freestanding (001)-oriented ZrO₂ thin film 6 cation layers thick, cut from the ferroelectric orthorhombic Pca2_1 phase, polar axis [001], substitutions of 2 F for one O, 2 per side per 27 Å², surfaces named by the polarization before relaxation by r2SCAN+rVV10 (remark: not checked against measurements) → parent-crystal ΔE vs. bulk monoclinic (P21/c) 34.8 meV per cation
cubic HfO₂ (111) slab model (space group P4̄3m, 5 cation layers, no substrate), 1 HF adsorbed on each surface per 44 Å² cell by r2SCAN on r2SCAN+rVV10 geometries (remark: not checked against measurements) → parent-crystal ΔE vs. bulk monoclinic (P21/c) 176.4 meV per cation
free-standing (101) slab of tetragonal (P42/nmc) Hf₀.₅Zr₀.₅O₂ with 5 cation layers, cations ordered in alternating Hf and Zr planes, 3 NH₃ added to each face of the 45 Å² surface cell, Miller indices for a 3.6 × 3.6 × 5.2 Å cell by r2SCAN+rVV10 (remark: not checked against measurements) → parent-crystal ΔE vs. bulk monoclinic (P21/c) 94.9 meV per cation